Computed values

We ran DFT-r2SCAN on interstitial H at the Ga core of the Lomer edge dislocation in GaAs (F-43m) (Burgers vector 1/2⟨110⟩, line along ⟨110⟩, glide plane (001), core structure: 5/7 ring, one defect per 16.0 Å of line) (remark: not checked against measurements; the crystal between the cell's cores is strongly sheared) and found that its charge transition level ε(+1/-1) in the bulk, relative to the VBM is 0.70 eV.

When Ti on Ge's site at the 90° Shockley partial in Ge (Fd-3m) (Burgers vector 1/6⟨112⟩, line along ⟨110⟩, glide plane (111), core structure: glide set, with the double-period reconstruction, one defect per 16.1 Å of line) is calculated with DFT-r2SCAN (remark: not checked against measurements), the 0/-1 charge-state transition energy at the dislocation core, referenced to the bulk valence band edge is 0.08 eV.

We ran DFT-r2SCAN on substitutional Ni on the In site at the P-core 90° Shockley partial in cubic InP (#216) (Burgers vector 1/6⟨112⟩, line along ⟨110⟩, glide plane (111), core structure: glide set, with the double-period reconstruction, one defect per 16.7 Å of line) (remark: not checked against measurements; includes the potential of a charged line, which depends on the cell) and found that its -1/-2 charge-state transition energy at the dislocation core, referenced to the bulk valence band edge is 0.83 eV.

When S dopant at an C lattice site, 1/2⟨110⟩{001} Lomer edge dislocation, in cubic C (#227) (Burgers vector 1/2⟨110⟩, line along ⟨110⟩, glide plane (001), core structure: 5/7 ring, one defect per 10.1 Å of line) is calculated with HSE06 on r2SCAN geometries (remark: not checked against measurements; the crystal between the cell's cores is strongly sheared), the charge transition level ε(+1/0) in the bulk, relative to the VBM is 3.65 eV and the charge transition level ε(0/-1) in the bulk, relative to the VBM is 5.23 eV.

We ran DFT-r2SCAN on the C vacancy in the core of the C-core 90° partial of Shockley type on the basal plane of hexagonal SiC (#186) (4H polytype, Burgers vector 1/3⟨1-100⟩, line along ⟨11-20⟩, glide plane (0001), core structure: glide set, with the single-period reconstruction, one defect per 12.3 Å of line) (remark: not checked against measurements) and found that its charge transition level ε(+2/+1) in the bulk, relative to the VBM is 1.23 eV, its charge transition level ε(+1/0) in the bulk, relative to the VBM is 1.44 eV, its charge transition level ε(0/-1) in the bulk, relative to the VBM is 2.24 eV and its charge transition level ε(-1/-2) in the bulk, relative to the VBM is 2.36 eV.

We ran DFT-r2SCAN on Co substituting for Ga at an a-type threading edge dislocation (TED) in hexagonal GaN (#186) (Burgers vector 1/3⟨11-20⟩, line along [0001], glide plane (1-100), core structure: 5/7 ring, one defect per 10.4 Å of line) (remark: not checked against measurements; an electronic state is unsure) and found that its +1/0 charge-state transition energy at the dislocation core, referenced to the bulk valence band edge is 1.29 eV, its charge transition level ε(+1/0) in the bulk, relative to the VBM is 0.14 eV and its charge transition level ε(0/-1) in the bulk, relative to the VBM is 1.27 eV.

We ran HSE06 on r2SCAN geometries on copper interstitial at the Ga-core 30-degree Shockley partial in cubic GaP (#216) (Burgers vector 1/6⟨112⟩, line along ⟨110⟩, glide plane (111), core structure: glide set, with its core atoms paired along the line, one defect per 15.4 Å of line) (remark: not checked against measurements; includes the potential of a charged line, which depends on the cell) and found that its +1/-1 charge-state transition energy at the dislocation core, referenced to the bulk valence band edge is 1.76 eV.

When substitutional O on the Sb site at the Al-core 30° Shockley partial in cubic AlSb (#216) (Burgers vector 1/6⟨112⟩, line along ⟨110⟩, glide plane (111), core structure: glide set, with its core atoms paired along the line, one defect per 17.5 Å of line) is calculated with DFT-r2SCAN (remark: not checked against measurements; includes the potential of a charged line, which depends on the cell), the +1/-1 charge-state transition energy at the dislocation core, referenced to the bulk valence band edge is 0.71 eV.

When O_As at the As core of the 90° Shockley partial dislocation in cubic AlAs (#216) (Burgers vector 1/6⟨112⟩, line along ⟨110⟩, glide plane (111), core structure: glide set, with the double-period reconstruction, one defect per 16.1 Å of line) is calculated with DFT-r2SCAN (remark: not checked against measurements; includes the potential of a charged line, which depends on the cell), the -1/-3 charge-state transition energy at the dislocation core, referenced to the bulk valence band edge is 1.05 eV.

We ran DFT-r2SCAN on carbon interstitial at an a-type edge dislocation threading along [0001] in hexagonal AlN (#186) (Burgers vector 1/3⟨11-20⟩, line along [0001], glide plane (1-100), core structure: 4 ring, one defect per 10.0 Å of line) (remark: not checked against measurements) and found that its charge transition level ε(0/-1) in the bulk, relative to the VBM is 3.11 eV and its charge transition level ε(-1/-2) in the bulk, relative to the VBM is 3.68 eV.

When substitutional O on the Sb site at the Ga-core 30° Shockley partial in cubic GaSb (#216) (Burgers vector 1/6⟨112⟩, line along ⟨110⟩, glide plane (111), core structure: glide set, with its core atoms paired along the line, one defect per 17.3 Å of line) is calculated with DFT-r2SCAN (remark: not checked against measurements), the charge transition level ε(+1/-1) in the bulk, relative to the VBM is 0.17 eV.